{"formula": "h-boron nitride", "case": "C_B-V_N, at the measured lattice, charge -2", "xc": "r²SCAN", "remark": "such values missed their lab check, which had only other elements", "initial-state B 1s core-level binding-energy shift relative to the perfect crystal, averaged over 2 atoms 2.0 Å from the defect center [eV]": -1.91, "B 1s XPS binding energy shift from the pristine host (initial-state approximation, one atom 2.2 Å away from the defect center) [eV]": -1.75, "initial-state B 1s BE shift vs. pristine bulk (one atom at 2.5 Å from the defect center, lower-valued of 2 distinct environments there) [eV]": -1.68, "initial-state chemical shift of the boron 1s binding energy, referenced to the perfect lattice, for the atom with the higher value of 2 distinct kinds lying 2.5 Å from the centre of the defect [eV]": -0.89, "B 1s XPS binding energy shift from the pristine host (initial-state approximation, one atom 3.0 Å away from the defect center) [eV]": -3.14, "B 1s XPS binding energy shift from the pristine host (initial-state approximation, one atom 3.2 Å away from the defect center) [eV]": -2.06}